Simulation summary

the oxygen vacancy after addition of 2 H in the near-interface region of Al₂O₃ (amorphous) on In₂O₃(001) (bixbyite) (2.4 Å into the bixbyite In2O3 from interface 1) was studied in r2SCAN (remark: one site in one model; one charge is only metastable; the passivant doesn't stay bonded at the defect; a nearby site is lower; a lower state of another sort isn't counted; its depth differs with its charge; the same calculation in HSE06 missed its lab check), where its transition level above valence band of bixbyite In2O3 (+4/+3) equals 1.72 eV.